formula; symmetry; functional; result; expt.
Ca3Ta2O8; I41/a; DFT-HSE06; "calculated direct band gap 5.89 eV; density 5.91 g cm⁻³; formation energy ΔEcp relative to the most competing phases 19 meV per atom"; -
barium magnesium oxide BaMg2O3; P-3m1; DFT-HSE06; calculated direct band gap 3.09 eV; -
CdNa2SiO4; Pc; DFT-HSE06; "calculated direct band gap 4.27 eV; bandgap calculated with spin–orbit coupling (SOC) 4.18 eV"; -
silver indium gallium oxide Ag2InGaO4; P-3m1; DFT-HSE06; calculated direct band gap 2.74 eV; -
potassium lithium sulfide KLiS; P4/nmm; DFT-HSE06; calculated direct band gap 4.19 eV; -
beryllium oxide (BeO); Pm-3n; DFT-HSE06; calculated direct band gap 7.08 eV; BeO (P63mc): band gap = 10.5 eV (300 K, average over anisotropy)
KGd(CO3)2; C2/c; DFT-HSE06; "calculated direct band gap 6.15 eV; bandgap calculated with spin–orbit coupling (SOC) 6.03 eV"; -
iron tungsten oxide Fe2WO6; P42/mnm; DFT-HSE06; "calculated direct band gap 3.28 eV; bandgap calculated with spin–orbit coupling (SOC) 3.20 eV"; -